| Formula | Space group | Method | Remark | Electron effective mass [m0] |
|---|---|---|---|---|
| YLuO3 | R32 | DFT-PBEsol | - | 0.43 |
| PbB2HfO6 | R-3 | DFT-PBEsol | - | 0.68 |
| AgSc2AsSe2 | I-4m2 | DFT (r2SCAN) | - | 1.16 |
| RbTaOI3Br | P1 | rVV10 | doubtful | 0.98 |